compound	symmetry	system	expt.	functional	remark	result
chalcopyrite silver aluminum selenide	No. 122	+2% uniaxial strain along [001], other dimensions held	unstrained AgAlSe2 (chalcopyrite, I-42d): refractive index 2.47	GGA-PBEsol	doubtful	⟨ε$_{∞}$⟩ 7.421; n$_{avg}$ (long-wavelength limit, mean over directions) 2.724
triclinic TaNb$_{3}$N$_{4}$O$_{4}$	No. 1	-	-	EV93	-	⟨ε$_{∞}$⟩ 9.662; n$_{avg}$ (long-wavelength limit, mean over directions) 3.108
orthorhombic Rb$_{2}$K$_{2}$Sr$_{3}$CaSb$_{4}$	No. 42	-	-	r2SCAN+D3(BJ)	-	⟨ε$_{∞}$⟩ 5.415; n$_{avg}$ (long-wavelength limit, mean over directions) 2.327
monoclinic Pb$_{3}$S$_{2}$I$_{2}$	No. 12	-	-	r²SCAN	-	⟨ε$_{∞}$⟩ 7.354; n$_{avg}$ (long-wavelength limit, mean over directions) 2.712
Rb2In2As2O	C2/m	-	-	GGA-PBEsol	doubtful	⟨ε$_{∞}$⟩ 7.660; n$_{avg}$ (long-wavelength limit, mean over directions) 2.768
monoclinic Sr$_{2}$AgAuO$_{4}$	No. 12	-	-	r2SCAN+D4	doubtful	⟨ε$_{∞}$⟩ 8.274; n$_{avg}$ (long-wavelength limit, mean over directions) 2.877
rhombohedral ZnHgTi$_{2}$O$_{6}$	No. 146	+2.4% uniaxial strain along [0001]	-	AM05	-	⟨ε$_{∞}$⟩ 6.512; n$_{avg}$ (long-wavelength limit, mean over directions) 2.552; signed birefringence (n$_{ε}$ − n$_{ω}$) -0.159
trigonal yttrium oxytelluride (Y$_{2}$O$_{2}$Te)	No. 164	-	-	GGA-PBEsol	doubtful	⟨ε$_{∞}$⟩ 6.827; n$_{avg}$ (long-wavelength limit, mean over directions) 2.613
Al3As2Sb	Imm2	-	-	GGA-PBEsol	doubtful	⟨ε$_{∞}$⟩ 10.49; average κ$_{L}$ at 300 K 35.03 W/m-K; mean phonon thermal conductivity κ$_{ph}$ at 300 K, excluding phonon-isotope scattering 35.50 W/m-K; n$_{avg}$ (long-wavelength limit, mean over directions) 3.239
tetragonal SrZnW$_{2}$O$_{8}$	No. 82	-	-	DFT-LDA	-	⟨ε$_{∞}$⟩ 4.378; n$_{avg}$ (long-wavelength limit, mean over directions) 2.092; signed birefringence (n$_{ε}$ − n$_{ω}$) 0.001
tetragonal ordered Cd$_{0.25}$Zn$_{0.75}$Te	No. 115	+1.6% biaxial strain in the (001) plane	-	GGA-PBEsol	doubtful	⟨ε$_{∞}$⟩ 9.168; n$_{avg}$ (long-wavelength limit, mean over directions) 3.028
CdMgSTe	Pmm2	-0.75% biaxial strain in the (100) plane	-	GGA-PBEsol	doubtful	⟨ε$_{∞}$⟩ 6.243; n$_{avg}$ (long-wavelength limit, mean over directions) 2.498
double perovskite Ba2ScTaO6	Fm-3m	-	-	GGA-PBEsol	-	⟨ε$_{∞}$⟩ 5.009; n$_{avg}$ (long-wavelength limit, mean over directions) 2.238; signed birefringence (n$_{ε}$ − n$_{ω}$) 0.000
monoclinic ordered Cs$_{0.2}$K$_{0.8}$F	No. 12	-	-	GGA-PBEsol	-	⟨ε$_{∞}$⟩ 2.130; n$_{avg}$ (long-wavelength limit, mean over directions) 1.459
cubic ZnTlF$_{3}$	No. 221	-	-	r²SCAN	-	⟨ε$_{∞}$⟩ 3.286; n$_{avg}$ (long-wavelength limit, mean over directions) 1.813; signed birefringence (n$_{ε}$ − n$_{ω}$) 0.000
tetragonal B$_{4}$NAs$_{2}$Sb	No. 121	at 0.5 GPa	-	EV93	-	⟨ε$_{∞}$⟩ 10.82; n$_{avg}$ (long-wavelength limit, mean over directions) 3.290
MgCdGe2P3As	P1	+1.5% uniaxial strain along [010]	-	GGA-PBEsol	doubtful	⟨ε$_{∞}$⟩ 11.93; n$_{avg}$ (long-wavelength limit, mean over directions) 3.454
monoclinic Hg$_{2}$MoWO$_{8}$	No. 5	-	-	r²SCAN	-	⟨ε$_{∞}$⟩ 4.837; n$_{avg}$ (long-wavelength limit, mean over directions) 2.199
monoclinic Mg$_{3}$HfZrTiN$_{6}$	No. 5	-	-	DFT-LDA	-	⟨ε$_{∞}$⟩ 9.657; n$_{avg}$ (long-wavelength limit, mean over directions) 3.108
triclinic GaPTe$_{2}$Se$_{2}$	No. 1	-	-	r2SCAN+D3(BJ)-ATM	-	⟨ε$_{∞}$⟩ 8.197; n$_{avg}$ (long-wavelength limit, mean over directions) 2.863
orthorhombic BaTeI	No. 71	-	-	GGA-PBEsol	doubtful	⟨ε$_{∞}$⟩ 5.221; n$_{avg}$ (long-wavelength limit, mean over directions) 2.285
tetragonal KGaSe$_{2}$	No. 122	-	-	GGA-PBEsol	-	⟨ε$_{∞}$⟩ 5.561; n$_{avg}$ (long-wavelength limit, mean over directions) 2.358; signed birefringence (n$_{ε}$ − n$_{ω}$) -0.079
monoclinic Ba$_{4}$Sb$_{3}$AsO$_{14}$	No. 12	-	-	r²SCAN	-	⟨ε$_{∞}$⟩ 4.094; n$_{avg}$ (long-wavelength limit, mean over directions) 2.023
orthorhombic Mg$_{2}$CdO$_{3}$	No. 71	-	-	r²SCAN	-	⟨ε$_{∞}$⟩ 3.782; n$_{avg}$ (long-wavelength limit, mean over directions) 1.945